First-principles data

Formula & System & Method & Remark & log₁₀ of the equilibrium fractional surface coverage of the undissociated molecule at 250 °C, reactions excluded \\
\hline
a-SiO$_2$ (4.1 OH/nm²) & tricarbonyl(1,3-cyclohexadiene)ruthenium adsorbed on a full inhibitor layer of acetic acid (bound by AcOH + OH* → C2H3O2* + H2O; 3.4 per nm²), less one molecule per cell,, in-plane cell area 1.45 nm², pressure of the gas 10 Pa & transition-state theory on optB88-vdW//r²SCAN+rVV10 & not checked against measurements; one patch of a glass that a learned potential made; the slab has a lower form; with estimated vibrations & -6.7 \\